Computed values

When one impact of a neutral 25 eV Ar atom on fluorinated monoclinic HfO2(-111), with 18.3 F per nm² (incident at 75° from the normal, on a line that passes 0.66 Å from F 1.8 Å above the top and 1.29 Å from F 1.0 Å above the top, slab at 0 K, depths below the host's highest atom, negative above it) is calculated with r2SCAN molecular dynamics (remark: one trajectory, not a mean), the distance from the projectile to its nearest atom (at 1.2 fs) is 3.25 Å, the distance from the projectile to its nearest atom (at 7.1 fs) is 2.86 Å, the distance from the projectile to its nearest atom (at 13 fs) is 2.58 Å, the distance from the projectile to its nearest atom (at 18.9 fs) is 2.47 Å, the distance from the projectile to its nearest atom (at 24.9 fs) is 2.53 Å and the distance from the projectile to its nearest atom (at 30.8 fs) is 2.76 Å. When one impact of a neutral 25 eV Ne atom on bare α-quartz SiO2(0001), closed by siloxane bridges (incident along the normal, aimed at a point 0.1 Å from the highest Si atom, on a line that passes 1.57 Å from O at the top and 1.51 Å from O 0.1 Å below the top, slab at 0 K, depths below the host's highest atom, negative above it) is calculated with r2SCAN molecular dynamics (remark: one trajectory, not a mean), the distance from the projectile to its nearest atom (at 0.8 fs) is 3.10 Å, the distance from the projectile to its nearest atom (at 5 fs) is 2.56 Å, the distance from the projectile to its nearest atom (at 9.3 fs) is 2.01 Å, the distance from the projectile to its nearest atom (at 14.5 fs) is 1.33 Å, the distance from the projectile to its nearest atom (at 17.5 fs) is 1.18 Å and the distance from the projectile to its nearest atom (at 27 fs) is 1.97 Å. When one impact of a neutral 25 eV Ar atom on Si(100)-(2×1), with one H on each dimer atom, after 6.8 exchanges per nm² of H for Cl (incident along the normal, on a line that passes 1.95 Å from Cl 1.9 Å above the top and 1.23 Å from Si 2.5 Å below the top, slab at 0 K, depths below the host's highest atom, negative above it) is calculated with r2SCAN molecular dynamics (remark: one trajectory, not a mean), the distance from the projectile to its nearest atom (at 39.2 fs) is 2.56 Å, the distance from the projectile to its nearest atom (at 45.9 fs) is 2.77 Å, the distance from the projectile to its nearest atom (at 66.5 fs) is 1.70 Å, the distance from the projectile to its nearest atom (at 118.3 fs) is 2.88 Å, the distance from the projectile to its nearest atom (at 328.3 fs) is 2.54 Å and the distance from the projectile to its nearest atom (at 487.3 fs) is 3.06 Å. We ran r2SCAN molecular dynamics on one impact of a neutral 50 eV Ar atom on Mo(110), with half a layer of O in threefold hollows (2×1) (incident along the normal, aimed at a point 0.1 Å from the highest Mo atom, on a line that passes 1.77 Å from O 1.1 Å above the top and 1.78 Å from O 1.1 Å above the top, slab at 0 K, depths below the host's highest atom, negative above it) (remark: one trajectory, not a mean) and found that its distance from the projectile to its nearest atom (at 0.8 fs) is 3.55 Å, its distance from the projectile to its nearest atom (at 5 fs) is 3.00 Å, its distance from the projectile to its nearest atom (at 9.2 fs) is 2.51 Å, its distance from the projectile to its nearest atom (at 13.5 fs) is 2.12 Å, its distance from the projectile to its nearest atom (at 18 fs) is 1.62 Å and its distance from the projectile to its nearest atom (at 21.3 fs) is 1.37 Å.